Calculated properties

crystal; space group; case; functional; remark; result
AgZn2GaO4; I-42m; -; DFT-HSE06; -; "calculated widest gap near the Fermi level 1.649 eV; calculated gap between filled and empty levels 1.649 eV"
ordered Ba0.125Sr0.875TiO3; Pm-3m; substitutional La impurity at the Sr site (LaSr) (site 3 of 3), 1 in 7; DFT-r2SCAN; doubtful: a reported test of magnetic order or of stability may not show what is said of it; mean distance from the doped site to its 12 nearest neighbours 2.719 Å
In4Sb3Se; I-42m; neutral In-on-Se antisite (InSe), 32-atom cell, from the pure elements; r2SCAN+D3(BJ); doubtful: it includes the strain energy of another functional's geometry; formation energy 0.20 eV
BaLaPd2Sb2; P-3m1; substitutional Pb impurity at the Sb site (PbSb), 1 in 8; DFT-PBEsol; doubtful; substitution energy 1.21 eV
ordered Hf0.8Zr0.2Co (110) surface; P4/mmm; 6.6 Å film; DFT-r2SCAN; doubtful; net magnetic moment 0.21 μB per atom
Ba6PtAs2; C2/m; (010) surface, 6.9 Å film; DFT-PBEsol; -; "mean distance to the nearest neighbour 2.986 Å; distance between the film's outermost nuclei 4.468 Å; shortest distance between two atoms 2.743 Å"
IrCo2Al4; R-3m; neutral N interstitial, 28-atom cell; DFT-HSE06; -; density of states within about 0.4 eV of the Fermi level 0.380 states/eV per atom
fluorite protactinium(IV) oxide; -; -; LDA+U; -; density of states within about 0.4 eV of the Fermi level 0.999 states/eV per atom
Zr2RhNiCu2In2; P-4m2; neutral Ni vacancy, 32-atom cell; DFT-r2SCAN; -; density of states within about 0.4 eV of the Fermi level 0.551 states/eV per atom
ordered Mg0.75Hg0.25Te0.25Se0.75; R3m; -; DFT-PBEsol; -; volume 28.4 Å³ per atom
Hf3RuZn2; P4/mmm; -; DFT-PBEsol; -; "density of states within about 0.2 eV of the Fermi level 0.367 states/eV per atom; shear modulus (Hill average) 65.00 GPa; Young's modulus (Hill average) 170.3 GPa; elastic constant C11 226.6 GPa; elastic constant C12 116.5 GPa; elastic constant C13 121.4 GPa"
wurtzite-derived Mg2SbN3; Cmc21; (110) surface, 10.2 Å film; DFT-PBEsol; -; electron affinity 4.35 eV
PtAu (101) surface; P4/nmm; 10.6 Å film; DFT-r2SCAN; -; density of states within about 0.2 eV of the Fermi level 0.685 states/eV per atom
rhenium ditelluride; -; neutral Te vacancy (VTe) (site 2 of 4) in a sheet, 36-atom cell; HISS; -; "calculated widest gap near the Fermi level 1.010 eV; calculated gap between filled and empty levels 1.010 eV"
Ge5Si2; R3m; neutral Ge vacancy (VGe) (site 1 of 10), 42-atom cell, Si-rich; rVV10; doubtful: it includes the strain energy of another functional's geometry; formation energy 1.25 eV
W2IrRh3Al2; I4mm; -; DFT-HSE06; -; calculated band gap 0.00 eV
Ta5Te4; I4/m; -; DFT-PBEsol; -; "elastic constant C33 116.4 GPa; elastic constant C44 67.82 GPa; highest zone-centre vibration of the computed cell 207.9 cm⁻¹; Poisson's ratio (Hill average) 0.320; longitudinal speed of sound in a polycrystal 3.558 km/s; transverse speed of sound in a polycrystal 1.832 km/s"
Ba2PdAg3Sb4; P-4m2; neutral H in an interstitial position (H_i), 30-atom cell, from the pure elements; DFT-HSE06; doubtful: it includes the strain energy of another functional's geometry; formation energy 0.26 eV
Ca2MnI6; -; substitutional Cu impurity at the Mn site (CuMn) in a sheet, 1 in 4; DFT-PBEsol; -; work function 5.86 eV
FeCoNi (001) surface; Pnma; 14.9 Å film; DFT-PBEsol; -; surface energy 2.72 J/m²
Sc4TiAl3; P4/mmm; neutral Ti vacancy (VTi), 32-atom cell; DFT (LDA); -; "density of states within about 0.4 eV of the Fermi level 0.854 states/eV per atom; spin polarisation near the Fermi level 1.87 %; net spin moment of the cell 8.006 μB; largest spin moment on one atom 1.545 μB"
Ta2S; -; substitutional vanadium impurity at the Ta site (13-fold site) in a sheet, 25% V; DFT-PBEsol; doubtful: the moment doesn't fit the electron count, so bands are partly filled on this k-mesh; "net spin moment of the cell 0.740 μB; largest spin moment on one atom 0.598 μB"
Zr4Se3Te5; Pm; sheet, 2 layers; r2SCAN+SOC; -; work function 4.97 eV
strontium scandate; Cmcm; neutral Sc vacancy (VSc), 42-atom cell; r2SCAN+D3(BJ); -; "calculated widest gap near the Fermi level 2.487 eV; calculated gap between filled and empty levels 0.000 eV"